DFT results

Q: What does r2SCAN+rVV10 give for the (111) surface of PrSnGe [Cmcm]?
A: The γ_surf is 0.9 J/m².

Task: estimate the r2SCAN+rVV10 result for Y4Te3Se4 [C2/m].
Answer: elongation of the Wulff shape 1.18, ECS flatness 1.252, largest {hkl} Wulff area fraction 45 %, Wulff-shape surface energy Σγ_hkl A_hkl/ΣA_hkl 0.56 J/m², formation energy of a 5 nm nanoparticle -1.694 eV atom⁻¹ and particle sphericity from the Wulff construction 0.87

Task: estimate the r²SCAN result for the (111) surface of Hf2Ni3Al5 [Fm-3m] (no spin).
Answer: γ_surf 1.7 J/m²

Task: estimate the HSE result for Hg3In2Se6 [C2].
Answer: calculated E_gap 1.1 eV

Task: estimate the r²SCAN result for a (011)-oriented surface of Li4Pr3Sn4 [Immm] (remark: on (011), N next to Pr, H to Pr and Sn).
Answer: NH3 dissociation barrier relative to the adsorbed molecule at the r2SCAN level 1.14 eV, r2SCAN E_act for surface dissociation of NH3 (gas-phase initial state) 0.21 eV and transition-state energy E_TS for dissociative adsorption of NH3 (r²SCAN) 0.212 eV

Q: What does r2SCAN+rVV10 give for a (102)-oriented surface of tetragonal CsPb2Cl5?
A: The γ_surf is 0.3 J/m².

Q: What does GGA-PBEsol give for a (001)-oriented surface of CaPtCu [Imma]?
A: The E_vac − E_F is 3.3 eV.

Task: estimate the DD-RSH-CAM, as a correction to r2SCAN+rVV10 result for a (010)-oriented surface of Tb(SeO3)Cl [Pnma] (remark: 4f levels left out).
Answer: DD-RSH-CAM ionization potential 9.38 eV and electron affinity (EA) from the DD-RSH-CAM hybrid functional 1.59 eV

Task: estimate the r2SCAN+rVV10, without spin-orbit coupling, averaged at 300 K, over all directions result for Cd4BeSe5 [I-4].
Answer: average effective mass of holes 0.81 m0

Task: estimate the r2SCAN+rVV10 result for As8Te3 [R-3m].
Answer: bulk modulus 41 GPa

Q: What does HSE give for Ag2(NO3)I [P212121]?
A: The calculated smallest direct band-gap energy E_g,dir is 2.89 eV and the calculated band gap with SOC is 2.70 eV.

Task: estimate the r²SCAN result for a (103)-oriented surface of Sr3AlGe2 [Pnma].
Answer: γ_surf 0.7 J/m²

Task: estimate the r2SCAN, harmonic result for hexagonal Na3Sb [P63/mmc].
Answer: minimum optical phonon frequency at q = 0 (r2SCAN, imaginary given as negative) 47 cm⁻¹, r2SCAN wavenumber of the highest optical mode at Γ excluding the non-analytical term 203 cm⁻¹, r2SCAN frequency of the softest cell-doubling mode (imaginary shown as negative) 31 cm⁻¹, softest unstable phonon frequency calculated with the r2SCAN functional (negative, or 0 if there is none) -15 cm⁻¹ and maximum phonon frequency (r2SCAN) 217 cm⁻¹

Task: estimate the HSE result for RbBaPS4 [Pnma].
Answer: net magnetic moment μ 0.0 μB/atom

Q: What does DD-r2SCANH with spin-orbit coupling give for Y4Zr3O12 [P-1]?
A: The offset of the lowest direct gap above the band gap computed with DD-r²SCANH is 0.14 eV.

Q: What does the study of doping limits (r2SCAN, against HSE06's band edges) give for In2SnTe [P-4m2]?
A: The p-type doping limit above the VBM is 0.06 eV and the n-type pinning energy below the CBM is -0.45 eV.